Simulation summary

Calculations on Zr4NiBi2 (space group I4/mcm) with DFT (r2SCAN) yield a lightness in the CIE L*a*b* color space of 74, a CIE a* of 0.00, a CIELAB b* (+ yellow, − blue) of 4 and a chroma C* of 4. Calculations on Ca3Ag3Sb2As (space group P-62m) with DFT (r2SCAN) yield a lightness in the CIE L*a*b* color space of 73, a CIE a* of -5, a CIELAB b* (+ yellow, − blue) of -3 and a chroma C* of 6. Calculations on Ti4Ta2C5 (space group C2/m) with DFT (r2SCAN) yield a lightness in the CIE L*a*b* color space of 75, a CIE a* of 1, a CIELAB b* (+ yellow, − blue) of 5 and a chroma C* of 5. Calculations on MgPtAu (space group Cm) with DFT (r2SCAN) yield a lightness in the CIE L*a*b* color space of 80, a CIE a* of 2, a CIELAB b* (+ yellow, − blue) of 4 and a chroma C* of 4. With DFT (r2SCAN), we obtain for CsCl-type RhAl a lightness in the CIE L*a*b* color space of 72, a CIE a* of 2, a CIELAB b* (+ yellow, − blue) of 2 and a chroma C* of 3. With DFT (r2SCAN), we obtain for K3Hg2 (space group Immm) a lightness in the CIE L*a*b* color space of 86, a CIE a* of 0.00, a CIELAB b* (+ yellow, − blue) of 27 and a chroma C* of 27. Calculations on Nb2MoB2 (space group P4/mbm) with DFT (r2SCAN) yield a lightness in the CIE L*a*b* color space of 78, a CIE a* of -1, a CIELAB b* (+ yellow, − blue) of -1 and a chroma C* of 1. With DFT (r2SCAN), we obtain for LiSrPd (space group P4/nmm) a lightness in the CIE L*a*b* color space of 73, a CIE a* of 4, a CIELAB b* (+ yellow, − blue) of -1 and a chroma C* of 4.